DFT results

Q: What does r2SCAN+rVV10 give for the etch step (*Ge)(*Si)SiCl2 → the surface without it + SiCl2(g) (SiCl2 leaving; once the site has reacted with 1 Cl2; Ge in place of one of the site's Si neighbours) on Si(100)-(2×1), with one Cl on each dimer atom (1.18 nm² cell) (remark: includes the strain of a crowded layer)?
A: The zero-point correction to the reaction energy (to the separated products) is -0.09 eV.

Q: What does r2SCAN+rVV10 give for the reaction SiH3CH3(g) → SiH2CH3* + H* (dissociative adsorption) at neighbouring atoms of two dimers in one row (bare Ge and bare Ge) on bare Si(001)-2×1 surface (surface supercell of 2.36 nm²) (remark: a state with two lone dangling bonds may have a lower, spin-polarized form)?
A: The zero-point correction to the reaction energy (from the separated reactants to the product) is 0.03 eV.

Q: What does r2SCAN+rVV10 give for the etch step (*Ge)GeBr3 → *GeBr + GeBr2(g) (GeBr2 leaving; once the site has reacted with 2 Br2) on Ge(100)-2×1 with the dangling bond of every dimer atom saturated by one Br (in-plane cell area of 1.28 nm²) (remark: includes the strain of a crowded layer; may include the relief of strain in an etched pit; other bonds change too)?
A: The zero-point correction to the reaction energy (to the separated products) is -0.04 eV.

Task: estimate the r2SCAN+rVV10 result for the reaction HfCl3* → HfCl2* + Cl* (further dissociation; following HfCl4 → HfCl3* + Cl*; the grafted Hf is bonded to two O of the surface) on bare monoclinic HfO2(-111) (1.31 nm² cell) (remark: the initial surface has a lower form).
Answer: zero-point correction to the reaction energy -0.01 eV